According to HSE06, AlB2-type WB2 has a mean density of states in a window of roughly ±0.4 eV centred on E_F of 0.352 states/eV per atom.

At the r²SCAN level, BiSbWO6 (Cm) (remark: doubtful: it includes the strain energy of another functional's geometry) shows an E_mix (ref. Bi2WO6 and Sb2WO6, both C2/m) of 6.024 meV atom⁻¹.

At the r²SCAN level, Y_Ti in delta′-Ti2N (1 out of 20) shows a mean density of states in a window of roughly ±0.4 eV centred on E_F of 0.482 states/eV per atom.

According to PBEsol, a (100)-oriented surface of RhNi3 (I4/mmm) (d_slab = 7.1 Å) has a vacuum work function of 5.07 eV.

According to r²SCAN, V_Se^0 (site 6 of 8) in ordered Hg0.5Zn0.5Se (P3m1) (48-atom supercell) has a mean outward relaxation of the nearest neighbours around the defect of -0.047 Å and a largest host-atom relaxation distance of 1.742 Å.

At the AM05 level, V_Y^0 in YCoAl5 (P4/mmm) (28-atom supercell) shows a mean density of states in a window of roughly ±0.4 eV centred on E_F of 0.377 states/eV per atom.

According to PBEsol, Sr6Co2C6P5N (Pm) has an electron effective mass m* of 1.33 m0.

According to WC, a (110)-oriented surface of LaCu2F6 (C2/m) (d_slab = 11.1 Å) has a vacuum work function of 5.22 eV.

According to WC, Sc3HfCo4 (Pmmm) has a mean density of states in a window of roughly ±0.4 eV centred on E_F of 0.570 states/eV per atom, a spin polarisation near the Fermi level of 17.79 % and a highest spin magnetic moment among all atomic sites of 0.550 μB.

According to r2SCAN+rVV10, Si_Ga (site 1 of 3) in MnGa (R-3m) (1 out of 13) (remark: doubtful) has a net spin magnetic moment per cell of 34.82 μB.

At the SCAN+rVV10 level, a (110)-oriented surface of AuInSn (F-43m) (d_slab = 7.0 Å) shows a vacuum work function of 4.47 eV.

According to HSE06, GeSe2 (I-42d) has a computed largest energy gap near the Fermi level of 2.659 eV and a computed energy gap between occupied and unoccupied states of 2.659 eV. In experiments on GeSe2 (amorphous), the optical gap is 2.2 eV (optical absorption).

At the HSE06 level, a (100)-oriented surface of WTi2VO8 (Cmmm) (d_slab = 9.8 Å) (remark: not the ground state) shows an IP of 5.84 eV.

According to HSE06, BaCaSr2Zn2Bi4 (Cm) has a crystal density of 6.409 g/cm^3, a mean NN distance of 3.047 Å, a lattice parameter a of 17.81 Å, a lattice parameter b of 4.782 Å, a c-axis lattice parameter of 8.044 Å and a conventional unit cell angle β of 93.35 °.

At the r²SCAN level, a (11-20)-oriented surface of InAl3PAs3 (R3m) (d_slab = 8.1 Å) shows a computed direct band gap of 1.882 eV.

At the r2SCAN+rVV10 level, V_La^0 in BaLaMn2S5 (P4/mmm) (36-atom supercell) (remark: not the ground state) shows a mean density of states in a window of roughly ±0.4 eV centred on E_F of 0.262 states/eV per atom, a spin polarisation near the Fermi level of 72.97 %, a net spin magnetic moment per cell of 33.12 μB and a highest spin magnetic moment among all atomic sites of 3.891 μB.